1. orthorhombic La6AgAl5 (space group Cmmm, orthorhombic): r2SCAN ρ_calc 5.32 g/cc